| compound | space group | case | functional | remark | result |
|---|---|---|---|---|---|
| C | Fd-3m | interstitial Li | HSE06 hybrid DFT | this charge state isn't settled | shortest Li–C separation, defect charge -1 1.61 Å |
| 4H-SiC | - | lithium-on-carbon substitution, Wyckoff 2a site, 4-fold coordinated by Si, mean neighbour distance 1.89 Å | DD-RSH-CAM | - | shortest Li–C separation, defect charge +3 1.93 Å; off-center distance of the Li dopant, charge state +3 1.70 Å; shortest Li–C separation, defect charge +2 1.92 Å; off-center distance of the Li dopant, charge state +2 1.73 Å; shortest Li–C separation, defect charge +1 1.89 Å; off-center distance of the Li dopant, charge state +1 1.77 Å |